Computed values

| Compound | Symmetry | System | Theory | Remark | Result |
|---|---|---|---|---|---|
| RhMnP (0 1 0) | Pnma | 5.4 Å thin film | HSE | doubtful: the result may owe much to the strain of another method's geometry | maximum site-projected spin moment 3.996 μB |
| Ga8Te2Se5S | P1 | Cl substituting for Te (site 2 of 2), 1 in 4 | HSE06+D3(BJ) | doubtful | calculated width of the largest electronic gap close to E_F 0.999 eV |
| In3S4 | I4_1/amd | Au(In) center (4-fold site), substituted fraction x = 1/12 | rev-vdW-DF2 | - | mean density of states in a window of roughly ±0.4 eV centred on E_F 0.220 states/eV per atom |
| Sr2Si | Pnma | - | HSE | - | calculated band-gap energy 0.75 eV |
| In5BN3P3 | P3m1 | Mg(In) center (site 4 of 5), 20% Mg substitution | GGA-PBEsol | - | mean density of states in a window of roughly ±0.4 eV centred on E_F 0.268 states/eV per atom |
| Ga4Pd3IrCa2 | C222 | Sn(Ga) center (site 1 of 3), substituted fraction x = 1/12 | r²SCAN | - | a-axis lattice constant 6.012 Å; lattice constant b 6.025 Å; c-axis length 10.39 Å; mean dopant–neighbour distance over the 4 closest atoms 2.649 Å; relative change in volume per atom 1.356 % |
| PbPdTh | F-43m | - | mTASK | - | calculated width of the largest electronic gap close to E_F 0.531 eV; calculated energy separation between the highest filled and lowest empty states 0.531 eV |
| ZrS2 | - | sheet | r²SCAN | - | electron affinity (EA) 5.23 eV |